Simulation summary

cubic PdGa (space group No. 221) was studied in HSEsol (remark: without LO-TO splitting), where its maximum zone-center phonon frequency (no LO-TO splitting) equals 156 cm⁻¹.

Within EAM (force field), dhcp palladium is found to have an energy relative to the face-centred cubic (fcc) structure of 1.52 meV atom⁻¹.

rhombohedral Pt2Cu3 (space group No. 166) was studied in HISS, where its calculated Eg equals 0.00 eV.

Within AM05, La3FeNiAu2 (space group Cm) (remark: not the ground state; doubtful: it includes the strain energy of another functional's geometry) is found to have a ΔHf of -0.38 eV/atom.

Within HSE06, monoclinic ordered ZnTe0.25S0.75 (space group No. 6) (remark: doubtful: the cells may differ in a second way, such as a distortion that only some of them made, so their differences needn't come from the stated change) is found to have a calculated Eg of 2.04 eV.

Within rVV10, AgH4MoNSe4 (space group I-4) is found to have a ΔHf of -0.29 eV/atom.

triclinic Bi3SbS4Br4 (space group No. 1) was studied in r²SCAN+D3(BJ), where its longest Sb–neighbour distance in the first coordination sphere equals 2.548 Å.

Within PBEsol, monoclinic K4AuBr2Cl (space group No. 10) is found to have a frequency of the lowest Γ-point optical mode (negative values denote imaginary frequencies) of 34.12 cm⁻¹, a mean high-frequency relative permittivity of 2.883 and an orientationally averaged refractive index in the long-wavelength limit of 1.698.

Within WC, orthorhombic VNiIrPt (space group No. 47) is found to have an average DOS within approximately ±0.2 eV of the Fermi level of 1.053 states/eV per atom, an avg. Fermi velocity vF of 2.320 10⁵ m/s, a spin polarization P close to the Fermi level of 34.69 % and a largest local spin magnetic moment μ_spin of 0.434 μB.

LuCo2Ge2 (space group I4/mmm) (-1.5% uniaxial strain along [001]) was studied in MACE-MPA-0 (machine-learned potential), where its frequency of the lowest Γ-point optical mode (negative values denote imaginary frequencies) equals 74.96 cm⁻¹.

V4GaPb (space group P4/mmm) was studied in v2-sregTM, where its average DOS within approximately ±0.2 eV of the Fermi level equals 0.646 states/eV per atom.

Within HSE03, AgSnGaF6 (space group P312) (-1% biaxial strain in the (11-20) plane) is found to have a calculated lowest direct band-gap energy E_dir of 4.252 eV.

Within LDA, alpha-Sn (space group Fd-3m) (+1% biaxial strain in the (111) plane) is found to have a calculated Eg of 0.00 eV. Experiment gives unstrained Sn (α, Fd-3m) a band gap of 0.0 eV (300 K).

cubic MgTiRhTl (space group No. 216) was studied in MS1, where its average electron effective mass equals 1.26 m₀.

VAuAl (space group P63/mmc) was studied in SevenNet-l3i5 (machine-learned potential) (remark: not the ground state), where its frequency of the lowest Γ-point optical mode (negative values denote imaginary frequencies) equals 76.37 cm⁻¹.

Within PBEsol, BeAlSiPN2 (space group Cc) is found to have an εs of 12.2.